Computed values

NaAlTe₂ (No. 164)
functional: PET-OMat-S (machine-learned potential)
remark: without LO-TO splitting
ω_max(Γ): 313 cm^-1

Al₄NAs₂P (No. 160)
functional: DFT-LDA
bulk modulus B: 89 GPa

Ac4N2S3 (C2/m)
functional: HSE06 hybrid DFT
remark: without LO-TO splitting
ω_max(Γ): 541 cm^-1

PtRh3 (P4/mmm)
functional: TPSS
formation energy: -0.02 eV per atom